Simulation summary

## cubic ordered Ta0.5Nb0.5W in Fm-3m, neutral W_Ta center, 32-atom host supercell
r2SCAN results
density of states within about 0.4 eV of the Fermi level: 0.706 states/eV per atom

## HfFe2Al in P4/mmm, neutral Hf vacancy, 32-atom cell
r2SCAN results
density of states within about 0.4 eV of the Fermi level: 0.597 states/eV per atom
spin polarisation near the Fermi level: -7.99 %
net spin moment of the cell: 21.22 μB
largest spin moment on one atom: 2.555 μB

## monoclinic In3Ga3PAs5 in Pm, neutral V_As center (site 2 of 5), 24-atom cell, μ_i = μ_i(pure element)
PBEsol results
formation energy: 2.79 eV

## cubic MgScZrIr(110) surface in F-43m, 4.7 Å thick
SevenNet-l3i5+D3(BJ) (machine-learned potential) results
surface energy: 1.11 J/m²

## rhombohedral Sc4NiCu2Ga in R-3m, neutral V_Ga center, 32-atom host supercell
BEEF-vdW results
density of states within about 0.4 eV of the Fermi level: 0.801 states/eV per atom

## Heusler UNi2Sn(110) surface, 4.5 Å thick
r2SCAN results
work function: 3.52 eV

## rhombohedral Mg2Zn2S3Se in R3m, Cd_Zn center (next to 4 S), 1 in every 8 substituted
HSE06 results
calculated widest gap near the Fermi level: 3.040 eV
calculated gap between filled and empty levels: 3.040 eV

## C15 NbCo2 in Fd-3m, Rh_Nb center, 1 in every 8 substituted
HSE12s results
remark: doubtful: the cells may be in different spin or electronic states, so their differences needn't come from the stated change
density of states within about 0.4 eV of the Fermi level: 0.405 states/eV per atom
net spin moment of the cell: 38.02 μB

## trigonal NbVP in P31m, neutral Nb_V center, 27-atom cell, μ_i = μ_i(pure element)
r2SCAN results
formation energy: 0.66 eV

## monoclinic Rb2Se5(010) surface in C2/m, 21.2 Å thick
PBEsol results
calculated band gap: 0.72 eV

## V5Al4 in I4/mmm, (110) surface, 6.1 Å film
PET-OMat-S (machine-learned potential) results
surface energy: 1.62 J/m²

## orthorhombic LaZnAl in Imm2, neutral V_La center (site 2 of 2), 24-atom cell, μ_i = μ_i(pure element)
r²SCAN+D3(BJ)-ATM results
formation energy: 3.09 eV

## Mn2CoAl2B2 in Cmmm
HSE06 results
remark: doubtful: the run may have ended in a false, metastable or unconverged electronic or spin state
net magnetic moment: 0.22 μB per atom

## tetragonal NpAsTe(100) surface in P4/nmm, 8.1 Å thick
PBEsol results
remark: doubtful: the result may have an error that comes from the set-up or the analysis
largest spin moment on one atom: 3.622 μB

## β-InSe in P63/mmc, Te_Se center, 1 in every 16 substituted
r²SCAN+D3(BJ) results
substitution energy: 0.53 eV

## super-Cmcm InSb, Pb_In center (site 1 of 2), 1 in every 12 substituted
PBEsol results
remark: doubtful
density of states within about 0.4 eV of the Fermi level: 0.365 states/eV per atom

## 4Hb-TaSe2, Ni_Ta center (site 2 of 2), 1 in every 12 substituted
r²SCAN+rVV10 results
lattice constant a: 3.469 Å
lattice constant c: 25.34 Å
mean distance from the doped site to its 6 nearest neighbours: 2.579 Å
change in volume per atom: 0.212 %

## orthorhombic RbCa2Cl5(100) surface in Immm, 6.3 Å thick
BLYP+D3(BJ) results
remark: doubtful: it includes the strain energy of another functional's geometry
surface energy: 0.56 J/m²

## orthorhombic ZrInSb2 in Amm2, Y_Zr center, 1 in every 6 substituted
HSE06 results
remark: doubtful: it includes the strain energy of another functional's geometry
substitution energy: -0.78 eV

## tetragonal ordered Sn0.125Ge0.625Si0.25 in I-4, In_Sn center, 20% In-doped
HSE06 results
remark: doubtful: differences from other cells or methods may come from unequal k-meshes, smearings or other settings
calculated widest gap near the Fermi level: 0.654 eV

## LaHfNbN3 in P21/m, neutral La vacancy, 24-atom cell
HSE06 results
density of states within about 0.4 eV of the Fermi level: 0.281 states/eV per atom

## orthorhombic Ca2Zn3 in Immm, Al_Zn center (site 1 of 2), 8.33% Al-doped
r2SCAN results
density of states within about 0.4 eV of the Fermi level: 0.479 states/eV per atom

## monoclinic Sc2BiSbTe6 in Cm, neutral V_Sc center (site 1 of 2), 30-atom cell, μ_i = μ_i(pure element)
HSE06+D3(BJ) results
remark: doubtful: it includes the strain energy of another functional's geometry
formation energy: 6.01 eV

## trigonal ordered K1.5Na1.5Bi(11-20) surface in P3m1, 14.1 Å thick
HSEsol results
ionization potential: 2.91 eV

## monoclinic Mg2Ge2PAs3 in C2
HSE06 results
formation energy: -0.36 eV per atom

## Hf3Zr2S4Se6, sheet
HISS results
ionization potential: 6.75 eV

## orthorhombic Sc4GeTe3 in Cmmm, Br_Te center (site 2 of 2), 1 in every 12 substituted
LDA results
remark: doubtful: it includes the strain energy of another functional's geometry
substitution energy: 0.04 eV

## orthorhombic RuNi2Cu2Al5 in Amm2
HSE06 results
formation energy: -0.59 eV per atom

## orthorhombic Sr3Ga4(100) surface in Immm, 10.7 Å thick
WC results
density of states within about 0.2 eV of the Fermi level: 0.748 states/eV per atom

## TiTaMo2Co12 in P-6m2, neutral Ta-on-Mo antisite, 48-atom cell
r2SCAN results
mean outward shift of the defect site's first shell of neighbours: 0.027 Å
largest shift of a host atom: 0.030 Å

## La3Pt2NiZnSn2 in Amm2, (010) surface, 12.9 Å film
HSE06 results
remark: doubtful: the average over energy may be far from the value at the Fermi level itself, and can even change the other way
density of states within about 0.2 eV of the Fermi level: 0.515 states/eV per atom

## monoclinic WMo3S6Te2 in Pm, neutral Te_i center, 24-atom cell, μ_i = μ_i(pure element)
r²SCAN+rVV10 results
remark: doubtful: the cells may differ in a second way, such as a distortion that only some of them made, so their differences needn't come from the stated change
formation energy: 2.92 eV